First-principles data

Compound	Symmetry	Functional	Result
O₂₄P₆SrZr₄	R-3, no. 148	r²SCAN	electron DOS mass m_de 14 mₑ; CB effective density of states at room temperature 1.3e+21 per cm³; energy offset of the second conduction band from the first 0.03 eV; hole effective mass m_h* 21 mₑ; m*_DOS,h 20 mₑ; effective density of states in the valence band at room temperature 2.2e+21 per cm³
KCO2N6	P-1	r²SCAN	electron DOS mass m_de 3.7 mₑ; CB effective density of states at room temperature 1.8e+20 per cm³; energy offset of the second conduction band from the first 0.73 eV; hole effective mass m_h* 3.4 mₑ; m*_DOS,h 5.6 mₑ; effective density of states in the valence band at room temperature 3.3e+20 per cm³
CrF₇Rb₃	P4/mbm, no. 127	r2SCAN+U	electron DOS mass m_de 16 mₑ; CB effective density of states at room temperature 1.5e+21 per cm³; ΔE to next CB (same spin) 1.43 eV; hole effective mass m_h* 6.0 mₑ; m*_DOS,h 27 mₑ; effective density of states in the valence band at room temperature 3.5e+21 per cm³
Er2(C2O4)(HPO3)2·4H2O	P-1	r²SCAN	electron DOS mass m_de 11 mₑ; CB effective density of states at room temperature 8.6e+20 per cm³; energy offset of the second conduction band from the first 2.48 eV; hole effective mass m_h* 12 mₑ; m*_DOS,h 12 mₑ; effective density of states in the valence band at room temperature 9.9e+20 per cm³
Br₂I₂MgNa₂	Cmmm, no. 65	r2SCAN+rVV10	electron DOS mass m_de 0.51 mₑ; CB effective density of states at room temperature 9.2e+18 per cm³; energy offset of the second conduction band from the first 1.28 eV; hole effective mass m_h* 1.1 mₑ; m*_DOS,h 4.8 mₑ; effective density of states in the valence band at room temperature 2.7e+20 per cm³
C₇H₅ClN₂O₂	P-1, no. 2	r2SCAN+rVV10	electron DOS mass m_de 3.4 mₑ; CB effective density of states at room temperature 1.6e+20 per cm³; energy offset of the second conduction band from the first 0.18 eV; hole effective mass m_h* 2.4 mₑ; m*_DOS,h 3.9 mₑ; effective density of states in the valence band at room temperature 1.9e+20 per cm³
C12H9Cl4NO	P-1	r2SCAN+rVV10	electron DOS mass m_de 12 mₑ; CB effective density of states at room temperature 1.1e+21 per cm³; energy offset of the second conduction band from the first 0.19 eV; hole effective mass m_h* 37 mₑ; m*_DOS,h 13 mₑ; effective density of states in the valence band at room temperature 1.2e+21 per cm³
BaRe2O8	P-3m1	r2SCAN+rVV10	electron DOS mass m_de 2.6 mₑ; CB effective density of states at room temperature 1e+20 per cm³; energy offset of the second conduction band from the first 0.00 eV; hole effective mass m_h* 6.1 mₑ; m*_DOS,h 21 mₑ; effective density of states in the valence band at room temperature 2.4e+21 per cm³
K3AuSe2	R-3c	r2SCAN+rVV10	electron DOS mass m_de 0.54 mₑ; CB effective density of states at room temperature 9.9e+18 per cm³; energy offset of the second conduction band from the first 0.80 eV; hole effective mass m_h* 5.4 mₑ; m*_DOS,h 11 mₑ; effective density of states in the valence band at room temperature 9.6e+20 per cm³
DyNa₃S₆Tb₂	C2/m, no. 12	r²SCAN	electron DOS mass m_de 1.4 mₑ; CB effective density of states at room temperature 4e+19 per cm³; energy offset of the second conduction band from the first 0.42 eV; hole effective mass m_h* 1.1 mₑ; m*_DOS,h 2.1 mₑ; effective density of states in the valence band at room temperature 7.7e+19 per cm³
LiAgCl2	I-42d	r²SCAN	electron DOS mass m_de 0.46 mₑ; CB effective density of states at room temperature 7.8e+18 per cm³; energy offset of the second conduction band from the first 2.43 eV; hole effective mass m_h* 4.5 mₑ; m*_DOS,h 5.2 mₑ; effective density of states in the valence band at room temperature 3e+20 per cm³
monoclinic LiO₁₂P₃V₂	-	r2SCAN+U	electron DOS mass m_de 6.4 mₑ; CB effective density of states at room temperature 4.1e+20 per cm³; ΔE to next CB (same spin) 0.00 eV; spin splitting between the conduction band edges 0.85 eV; hole effective mass m_h* 33 mₑ; m*_DOS,h 11 mₑ
BaNb₂O₁₁P₂	R-3c, no. 167	r²SCAN	electron DOS mass m_de 5.4 mₑ; CB effective density of states at room temperature 3.1e+20 per cm³; energy offset of the second conduction band from the first 0.00 eV; hole effective mass m_h* 8.6 mₑ; m*_DOS,h 8.1 mₑ; effective density of states in the valence band at room temperature 5.8e+20 per cm³
CsRb2CaCl5	Immm	r2SCAN+rVV10	electron DOS mass m_de 0.48 mₑ; CB effective density of states at room temperature 8.3e+18 per cm³; energy offset of the second conduction band from the first 0.94 eV; hole effective mass m_h* 2.7 mₑ; m*_DOS,h 9.7 mₑ; effective density of states in the valence band at room temperature 7.6e+20 per cm³
Cl₆MnSr	C2/c, no. 15	r2SCAN+U+rVV10	electron DOS mass m_de 1.5 mₑ; CB effective density of states at room temperature 4.5e+19 per cm³; ΔE to next CB (same spin) 0.12 eV; spin splitting between the conduction band edges 1.84 eV; hole effective mass m_h* 6.2 mₑ; m*_DOS,h 5.5 mₑ
Rb2NaInBr6	I4/m	r2SCAN+rVV10	electron DOS mass m_de 0.47 mₑ; CB effective density of states at room temperature 8.2e+18 per cm³; energy offset of the second conduction band from the first 2.63 eV; hole effective mass m_h* 2.5 mₑ; m*_DOS,h 7.8 mₑ; effective density of states in the valence band at room temperature 5.5e+20 per cm³